scheelite-type RbRuO4 by DFT-HSE06 → computed band gap 1.63 eV